Calculated properties

When Hf_i in m-HfO2 (charge -1, spin 1/2, about C1 symmetry, nucleus: Hf with 7 O at 2.12 to 2.28 Å and 1 Hf at 2.65 Å, 2.65 Å from the atom with the most spin) is calculated with HSE (remark: hardly checked against measurements for such a metal; the orbital term is left out, and may be large; the isotropic part lacks core polarization), the isotropic component of the ¹⁷⁷Hf hyperfine tensor is 69.8 MHz and the ¹⁷⁷Hf anisotropic hyperfine parameter b (A∥ = a + 2b) is 11.2 MHz.